MgHfZrAg, (110) film, about 9 Å thick, with Au for the outermost Ag / hybrid DFT (HSE06) / density of states within about 0.2 eV of the Fermi level 0.630 states/eV per atom
Ga$_{2}$Mg (110) surface [I4/mmm, no. 139], 10.7 Å thick film / DFT-PBEsol / density of states within about 0.2 eV of the Fermi level 0.421 states/eV per atom
Al$_{3}$CoLa$_{3}$Si$_{2}$ (10$\bar{1}$0) surface [P$\bar{6}$2m, no. 189], 18.4 Å thick film / BLYP / density of states within about 0.2 eV of the Fermi level 0.542 states/eV per atom
Ni3InAl2, (110) film, about 8 Å thick (on the ordered crystal's own axes), with Si for the outermost Al / DFT (r2SCAN) / density of states within about 0.2 eV of the Fermi level 0.489 states/eV per atom
Ca2HfIr3 [P63/mmc], (10-10) surface, 4.9 Å film / DFT (r2SCAN) / density of states within about 0.2 eV of the Fermi level 0.748 states/eV per atom
AlInZr$_{2}$ (100) surface [I4/mmm, no. 139], 8.6 Å thick film / hybrid DFT (HSE06) / density of states within about 0.2 eV of the Fermi level 0.725 states/eV per atom
LaCoNiAs2, (100) film, about 8 Å thick, with Pr for the outermost La / DFT-PBEsol / density of states within about 0.2 eV of the Fermi level 1.381 states/eV per atom / spin polarisation near the Fermi level 36.84 % / largest spin moment on one atom 2.117 μB
MoNbN (100) surface [P4/nmm, no. 129], 9.2 Å thick film / DFT (r2SCAN) / density of states within about 0.2 eV of the Fermi level 0.528 states/eV per atom